Calculated properties

| compound | case | functional | remark | E_vac(modified) − E_vac(unmodified), each relative to the potential deep in the slab [eV] |
|---|---|---|---|---|
| (0001)-oriented α-quartz SiO2 with 2 Cl in place of each of 4.9 O atoms per nm² of its originally bare, siloxane-bridged surface | 1.44 nm² supercell | rev-vdW-DF2//r2SCAN+rVV10 | a rebuilt layer, which a real surface needn't reach | 0.04 |